Computed values

Compound, Symmetry, Theory, Result
YZrN2, C2/m, HSE06, electronic DOS in a window of about ±0.4 eV centered on the Fermi energy 0.210 states/eV per atom; highest Γ-point phonon frequency of the simulation cell 551.6 cm-1
orthorhombic CaRu2GeP, #42, PBEsol, electronic DOS in a window of about ±0.4 eV centered on the Fermi energy 0.462 states/eV per atom; highest Γ-point phonon frequency of the simulation cell 386.2 cm-1
tetragonal Zr8CuRuRh2, #139, PBEsol, electronic DOS in a window of about ±0.4 eV centered on the Fermi energy 0.787 states/eV per atom
rhombohedral CuInSi2O6, #155, SG4, electronic DOS in a window of about ±0.4 eV centered on the Fermi energy 0.579 states/eV per atom